DFT results

formula; space group; case; theory; remark; calculated band gap [eV]; expt.
Ta2WMoN4; P3m1; -; DFT-PBEsol; -; 0.00; -
RhNi7; Fm-3m; -0.8% biaxial strain in the (001) plane; v2-sregTM; -; 0.00; -
MgGaAlSe2TeS; P1; -; evGW@r²SCAN; -; 3.54; -
CH7N7O4; Pc; +3.6% biaxial strain in the (001) plane, other dimensions held; r²SCAN0; -; 5.04; -
C2I4O2Pt2; C2/c; -; GW (G0W0 from r²SCAN); -; 3.31; -
Zr3Mo3Ge2Si; P-62m; -; DFT-r2SCAN; -; 0.00; -
W4PtGaS8; F-43m; -; DFT-r2SCAN; -; 0.00; -
Mg2SnSe4; I-42m; -; GLLB-SC; -; 3.34; -
Nb7Pt; R-3m; -; DFT-HSE06; -; 0.00; -
chalcopyrite CuGaTe2; I-42d; +3% uniaxial strain along [100]; DFT-HSE06; -; 1.26; unstrained CuGaTe2 (chalcopyrite, I-42d): band gap 1.18 eV
CaLiGa3; I-4m2; -3% uniaxial strain along [100]; DFT (LDA); -; 0.00; -
ZnO; R3m; -1% biaxial strain in the (10-10) plane; DFT-HSE06; -; 2.41; unstrained ZnO (wurtzite, P63mc): band gap 3.2 eV
YSc2Ga2N5; R3m; -; HSEsol; -; 1.80; -
TiRh2Al5; Cm; -; DFT-HSE06; -; 0.00; -
Sc2Rh6B; Fm-3m; -; DFT (LDA); -; 0.00; -
NbV4Co; F-43m; -; rev-vdW-DF2; -; 0.00; -
YScO4; Cm; +1% biaxial strain in the (001) plane; DD-r²SCANH; -; 6.17; -
SnZnSSe; P3m1; +2% biaxial strain in the (0001) plane; evGW0@r²SCAN; -; 1.53; -
Nb5In2Sn; I4/mmm; -; DFT-PBEsol; -; 0.00; -
La2SnBr2; R-3m; -; HSE12; -; 0.70; -
La2FeIr4Ga3; P-4m2; -; DFT-HSE06; not the ground state; 0.00; -
CBrN; Pmmn; +1.6% biaxial strain in the (010) plane, other dimensions held; DD-r²SCANH; -; 8.77; -
TiZrSnS6; R-3; R-3 order with 100% unlike pairs; DFT (LDA); -; 0.19; -
PbZrO3; Pbam; +2% biaxial strain in the (001) plane; DD-PBE0; -; 4.07; -
C6H10N2O4; Ibam; at 8 GPa; DD-r²SCANH; -; 3.07; -
In2BiP; P-4m2; -; DFT-HSE06; -; 0.00; -
Y3Ru2In; P4/mmm; +2% uniaxial strain along [100]; HSEsol; -; 0.00; -
Ba2Lu2O5; C2/m; -; RS-DDH; -; 5.38; -
PrSCl; P4/nmm; +3.6% shear strain between [110] and [001]; TASK; -; 0.60; -
AlIn3S4; Cc; -; DFT-HSE06; -; 2.08; -
Ag2CuSnSe4; I-4; -; DFT-HSE06; -; 0.00; -
Na2HgSiSSe3; Cm; -; r²SCANh; -; 1.57; -